| formula | symmetry | system | theory | remark | result | lab value |
|---|---|---|---|---|---|---|
| CsRbOsO2F4 | Cm | - | r2SCAN | - | mean electronic relative permittivity 2.571; long-wavelength refractive index (mean over directions) 1.603 | - |
| Zn3S2Te | I-4m2 | - | PBEsol | doubtful | mean electronic relative permittivity 7.239; mean lattice thermal conductivity at 300 K 12.04 W/(m K); lattice thermal conductivity across the c axis at 300 K 13.93 W/(m K); mean lattice thermal conductivity at 300 K with a single isotope of each element 12.70 W/(m K); long-wavelength refractive index (mean over directions) 2.691 | - |
| Ac4N2Se3 | C2/m | - | r2SCAN | doubtful: this method may have relaxed the cell to another structure than the given one | mean electronic relative permittivity 5.948 | - |
| TiZn2GeO6 | #146 | - | r2SCAN | - | mean electronic relative permittivity 5.070; long-wavelength refractive index (mean over directions) 2.252; birefringence (extraordinary less ordinary index) -0.048 | - |
| K2NaLiTe2 | P-4m2 | - | AK13 | - | mean electronic relative permittivity 3.364; long-wavelength refractive index (mean over directions) 1.834; birefringence (extraordinary less ordinary index) -0.037 | - |
| In2CsClBr2 | #139 | - | PBEsol | doubtful: two programs disagree under PBEsol | mean electronic relative permittivity 4.802; long-wavelength refractive index (mean over directions) 2.191 | - |
| Zn3MgO2S2 | #25 | - | LDA | - | mean electronic relative permittivity 7.086; long-wavelength refractive index (mean over directions) 2.662 | - |
| Y2SnSe4 | C2/m | - | r²SCAN+D3(BJ)-ATM | - | mean electronic relative permittivity 8.180; long-wavelength refractive index (mean over directions) 2.860 | - |
| BiCsSe2 | #160 | - | r2SCAN | - | mean electronic relative permittivity 8.029; long-wavelength refractive index (mean over directions) 2.834 | - |
| Ga2O3 | #62 | cell parameters taken from Sc2O3 | r2SCAN | doubtful: the cells may differ in a second way, such as a distortion that only some of them made, so their differences needn't come from the stated change | mean electronic relative permittivity 4.337 | unstrained Ga2O3 (β, C2/m): electronic permittivity 3.57 |
| LaBaNaBr6 | #143 | - | GAM | - | mean electronic relative permittivity 4.051; long-wavelength refractive index (mean over directions) 2.013; birefringence (extraordinary less ordinary index) 0.074 | - |
| CsBa2NaCl6 | #146 | - | LDA | - | mean electronic relative permittivity 2.592; long-wavelength refractive index (mean over directions) 1.610; birefringence (extraordinary less ordinary index) -0.011 | - |
| α-V2Zn2O7 | #15 | biaxially strained by +1% in the (001) plane | r²SCAN+D3(BJ)-ATM | - | mean electronic relative permittivity 4.106; long-wavelength refractive index (mean over directions) 2.026 | - |
| TeAsF | P3m1 | - | LDA | doubtful | mean electronic relative permittivity 12.29; long-wavelength refractive index (mean over directions) 3.506 | - |
| RbKH2I4 | #97 | - | r2SCAN | - | mean electronic relative permittivity 3.244; long-wavelength refractive index (mean over directions) 1.801; birefringence (extraordinary less ordinary index) -0.256 | - |
| MoV2O8 | #35 | biaxially strained by +2% in the (001) plane | PBEsol | doubtful | mean electronic relative permittivity 6.956; long-wavelength refractive index (mean over directions) 2.638 | - |